Computed values

* filled skutterudite EuRu₄Sb₁₂: DFT (r2SCAN) ΔH_f -0.36 eV atom⁻¹
* K2Be(SO4)2 (space group P-4): hybrid DFT (HSE06) ΔH_f -1.90 eV atom⁻¹; vs experiment: K2Be(SO4)2 (phase not stated): formation enthalpy -2672.3 kJ/mol (298 K)
* monoclinic Mo₂O₅ (space group C2/c): r²SCAN+U ΔH_f -1.93 eV atom⁻¹
* delafossite LuAgO₂: hybrid DFT (HSE06) ΔH_f -2.34 eV atom⁻¹
* rhombohedral NiMn₂F₆ (space group R3): r²SCAN+U ΔH_f -2.66 eV atom⁻¹
* orthorhombic Li₃Rh₅Ir₄ (space group Imm2): DFT (PBE) ΔH_f -0.17 eV atom⁻¹
* cubic Li₂Ba₂O₃ (space group I2₁3): hybrid DFT (HSE06) ΔH_f -2.18 eV atom⁻¹
* tetragonal Sr₂ScO₃I (space group P4/nmm): r²SCAN+rVV10 ΔH_f -3.17 eV atom⁻¹